Calculated properties

[HSE06] Ti2HfLi6N6 (P-3): calculated E_gap = 2.62 eV
[r²SCAN] In9Ni2Cs (P6/mmm): electrical resistivity due to phonon scattering at room temperature in the direction of highest conductivity, calculated with r²SCAN = 15.91 uOhm cm
[r2SCAN+rVV10] LaTiTaO6 (Cm): E_form = -3.49 eV/atom
[PBEsol] Ba3PtN (Cmcm): maximum magnetic moment on an individual atom = 0.02 μB, saturation magnetization = 0.03 T, unsigned degree of spin polarisation at EF = 12 %